Simulation summary

Ga substituting for Se in free-standing monolayer 2H-WSe₂ was studied in rev-vdW-DF2 (remark: not checked against measurements), where its formation energy when neutral (from solid Ga and solid Se) equals 3.46 eV.

Sb_ad on free-standing ML 2H-WS₂ was studied in HSE (remark: not checked against measurements), where its formation energy when neutral (from solid Sb) equals 2.47 eV.

Within r2SCAN+rVV10, Nb on Mo's site in free-standing monolayer 2H-MoTe2 (remark: not checked against measurements) is found to have a formation energy when neutral (from bcc Nb and bcc Mo) of -0.55 eV.

the titanium adatom defect on an unsupported 2H-MoS₂ monolayer with 4% in-plane biaxial tensile strain was studied in HSE (remark: not checked against measurements), where its formation energy when neutral (from hcp Ti) equals 1.35 eV.

Within rev-vdW-DF2, Pd substituting for Se in free-standing monolayer 2H-MoSe₂ (remark: not checked against measurements) is found to have a formation energy when neutral (from fcc Pd and solid Se) of 2.44 eV.

Within r2SCAN+rVV10, an adatom of Se on free-standing monolayer h-BN (remark: not checked against measurements) is found to have a formation energy when neutral (from solid Se) of 2.23 eV.

B on Se's site in free-standing monolayer InSe was studied in HSE (remark: not checked against measurements), where its formation energy when neutral (from α-B and solid Se) equals 4.73 eV.